Simulation summary

Crystal, Symmetry, Case, experiment, Method, Remark, Result
HgSe, "P3121, No. 152", lattice fixed to that of HgS, -, WC, -, DOS near EF (about ±0.4 eV) 0.378 states/eV per atom
MgBr2, "P-3m1, No. 164", -, -, rev-vdW-DF2, -, cell volume per atom 26.6 Å³/atom
ordered AlP0.2As0.4Sb0.4, "Cm, No. 8", uniaxial [001] strain of +2.4%, -, PBE+D3(BJ), doubtful, orientationally averaged effective hole mass (harmonic average) 0.337 m₀
SiSe2, "I-42d, No. 122", -, -, PBE+D3, -, lowest ω_opt(Γ) (< 0 if imaginary) 69.86 cm⁻¹
alpha-LiGaO2, R-3m, +2.4% uniaxial strain along [11-20], -, DFT (PBEsol), -, CBM effective mass 0.39 m₀
Pb4C3Ge, "P-4m2, No. 115", (001) in-plane biaxial strain of +2%, -, r2SCAN meta-GGA, doubtful, strain energy Es 5.370 meV per atom
ordered InSe0.5S0.5, -, two-dimensional (2D) nanosheet, -, DFT-LDA, -, orientationally averaged effective hole mass (harmonic average) 4.581 m₀
rhombohedral BaTiO3, -, (0001) in-plane biaxial strain of +1.6%, "unstrained BaTiO3 (tetragonal, P4mm): smallest direct gap = 3.05 eV (single crystal, 298 K, from k^2 extrapolation, optical absorption edge)", HSE06 hybrid DFT, -, theoretical lowest direct bandgap 4.657 eV
CdHg2S3, "Cm, No. 8", (100) in-plane biaxial strain of -3%, -, PBEsol+D3(BJ), -, cell volume per atom 23.5 Å³/atom
CsMgF3, "Pm-3m, No. 221", uniaxial [111] strain of +3%, -, PBE+D3(BJ), -, cell volume per atom 15.2 Å³/atom
cubic KCdF3, "Pm-3m, No. 221", -, -, DFT (PBE), -, CBM effective mass 0.45 m₀
CrMoN2, Cm, -1.2% biaxial strain in the (100) plane, -, DFT-LDA, "doubtful: the cells may differ in a second way, such as a distortion that only some of them made, so their differences needn't come from the stated change", DOS near EF (about ±0.4 eV) 0.510 states/eV per atom
GaBAs2, "P-4m2, No. 115", lattice fixed to that of AlBAs2, -, r2SCAN meta-GGA, -, second-order elastic constant C33 189.7 GPa; second-order elastic constant C44 84.72 GPa; Poisson's ratio νH in the Hill approximation 0.197; polycrystalline P-wave velocity 6.043 km/s; polycrystalline shear wave velocity 3.713 km/s; Debye temperature (elastic) 464.4 K
NiCoSi4, "R-3m, No. 166", pressure: 1.5 GPa, -, r2SCAN meta-GGA, -, DOS near EF (about ±0.2 eV) 0.165 states/eV per atom
ordered W0.25Mo0.75S2, "Pmm2, No. 25", -, -, r2SCAN+D3(BJ), -, orientationally averaged effective hole mass (harmonic average) 0.714 m₀
Co2PtNi, "Cmmm, No. 65", "-2.25% strain along [001], no Poisson relaxation", -, PET-OMat-S (machine-learned potential), -, "strain energy Es 7.362 meV per atom; σ (uniaxial, tension positive) -8.813 GPa"